[DFT (r2SCAN)] amorphous multicomponent oxide with In, Ga and Zn cations in a mole ratio of 1:4:1, Ga atom (bonded to 4 O at 1.81 to 1.92 Å) (the lower in coupling of 2 such), defect-free, melt-quenched sample 7 (remark: such values missed their lab check; a learned potential made the glass): ⁷¹Ga C_Q = -19.1 MHz, EFG tensor asymmetry = 0.20
[DFT (r2SCAN)] amorphous form of Ga2O3, Ga atom (bonded to 5 O; 2.70 Å from the defect) at interstitial H (charge -1; as a hydroxyl; nearest metals Ga at 2.4 Å, Ga at 2.5 Å, Ga at 2.7 Å, Ga at 2.9 Å and Ga at 3.2 Å) (remark: such values missed their lab check; a learned potential made the glass; metals trap two of the electrons; includes a lasting rearrangement of the glass): ⁷¹Ga C_Q = 19.1 MHz, EFG tensor asymmetry = 0.24
[HSE06 on r2SCAN geometries] amorphous In-Ga oxide (In:Ga = 1:5), Ga atom (bonded to 4 O at 1.84 to 1.91 Å) (the higher in coupling of 2 such), defect-free, quenched sample 8 (remark: such values missed their lab check; a learned potential made the glass): ⁷¹Ga C_Q = 17.6 MHz
[LAK on r2SCAN geometries] amorphous Ga-Zn mixed oxide with a molar Ga-to-Zn ratio of 5:1, Ga atom (bonded to 4 O and 1 H; to 4 O without the defect; 2.05 Å from the defect) at interstitial H (charge -1; as H on metal; nearest metals Ga at 1.6 Å, Ga at 2.1 Å, Ga at 2.5 Å, Ga at 3.0 Å and Ga at 3.7 Å) (remark: such values missed their lab check; a learned potential made the glass; usually not the lowest form at this charge; includes a lasting rearrangement of the glass; the sign means little, as η is near 1): ⁷¹Ga C_Q = 13.5 MHz
[DFT (r2SCAN)] amorphous In-Ga mixed oxide with a molar In-to-Ga ratio of 1:2, Ga atom (with a share of the trapped electrons; neighbours O at 1.84, 1.95 and 2.05 Å; nearest metal Ga at 2.63 Å; 1.49 Å from the defect) at an O vacancy (charge 0; the missing O was bonded to 3 Ga; nearest metals Ga at 1.5 Å, Ga at 1.5 Å, Ga at 2.4 Å, Ga at 3.0 Å and Ga at 3.0 Å) (remark: such values missed their lab check; a learned potential made the glass): ⁷¹Ga C_Q = -32.3 MHz, EFG tensor asymmetry = 0.44
[LAK on r2SCAN geometries] amorphous In-Ga-Zn oxide (In:Ga:Zn = 2:3:1), Ga atom (neighbours O at 1.86, 1.87 and 1.87 Å; H at 1.64 Å; nearest metal Ga at 3.01 Å; 1.64 Å from the defect) at interstitial H (charge -1; as H on metal; nearest metals Ga at 1.6 Å, In at 1.9 Å, Ga at 2.9 Å, In at 3.3 Å and Ga at 3.4 Å) (remark: such values missed their lab check; a learned potential made the glass; usually not the lowest form at this charge; includes a lasting rearrangement of the glass): ⁷¹Ga C_Q = -13.5 MHz, EFG tensor asymmetry = 0.52
[DFT (r2SCAN)] amorphous Ga-Zn mixed oxide with a molar Ga-to-Zn ratio of 2:1, Ga atom (bonded to 4 O; 3.66 Å from the defect) at interstitial H (charge -1; as H on metal; nearest metals Ga at 1.6 Å, Zn at 1.8 Å, Ga at 2.9 Å, Ga at 3.2 Å and Zn at 3.2 Å) (remark: such values missed their lab check; a learned potential made the glass; usually not the lowest form at this charge): ⁷¹Ga C_Q = -15.4 MHz, EFG tensor asymmetry = 0.42
[LAK on r2SCAN geometries] amorphous multicomponent oxide with In, Ga and Zn cations in a mole ratio of 3:1:1, Ga atom (bonded to 5 O; 2.58 Å from the defect) at an O vacancy holding two H (charge +2; as one H on metal and a hydroxyl; the missing O was bonded to 4 In; nearest metals In at 2.1 Å, In at 2.5 Å, In at 2.6 Å, In at 3.1 Å and In at 3.7 Å) (remark: such values missed their lab check; a learned potential made the glass): ⁷¹Ga C_Q = 25.0 MHz